Simulation summary

DFT (r2SCAN) run on Pt solute atom at the [001] symmetric tilt Σ5 (210) grain boundary in face-centred cubic Rh, most stable site, solute coverage of 1 atom per 0.81 nm² finished: distance from the Pt solute to the nearest Rh atom = 2.78 angstrom, atoms-in-molecules (AIM) charge of the Pt solute atom = -0.35 e, Voronoi atomic volume of segregated Pt = 16.4 Å^3